DFT results

Formula & Symmetry & Functional & Mean Te–neighbor distance (20 nearest neighbors) [Å] & Mean Se–neighbor distance (20 nearest neighbors) [Å] \\
\hline
Sr$_8$TeSe$_3$H$_8$ & C2/m & HSE06 & 3.688 & 3.672 \\